DFT results

Crystal; Symmetry; Case; Functional; Remark; Result
baddeleyite-type HfO2; -; Ir substituting for Hf (Ir_Hf), charge -2, spin 1/2, about C1 symmetry, nucleus: O with 1 Ir at 1.99 Å and 3 Hf at 2.11 to 2.25 Å, 1.99 Å from the atom with the most spin; r²SCAN on HSE06 geometries; "this charge is never the stable one; in a test radical the isotropic part was over 25% off the all-electron value"; "Fermi contact hyperfine coupling a_iso of ¹⁷O -13.1 MHz; electron–nuclear dipolar coupling constant T for ¹⁷O (A∥ = A_iso + 2T) -10.2 MHz"
θ-Al2O3; C2/m; N on O's site next to interstitial H, charge +1, spin 1/2, on the O site with 3 Al at a mean 1.79 Å, about C1 symmetry, nucleus: O with 3 Al at 1.75 to 1.88 Å, 2.84 Å from the atom with the most spin; DFT-HSE06; this charge is never the stable one; "Fermi contact hyperfine coupling a_iso of ¹⁷O -2.28 MHz; electron–nuclear dipolar coupling constant T for ¹⁷O (A∥ = A_iso + 2T) -2.40 MHz; ¹⁷O quadrupolar coupling constant CQ 3.00 MHz; electric field gradient asymmetry parameter 0.14; Voronoi spin population of the atom 0.012 electrons; integrated p spin density inside the atomic PAW sphere 0.010 electrons"